Calculated properties

Within PBEsol, Zn8SeTe7 (P-42m, no. 111) is found to have a CBM effective mass of 0.09 m_0.
Hf4SSe7 (P3m1, no. 156) was studied in BEEF-vdW, where its CBM effective mass equals 0.51 m_0.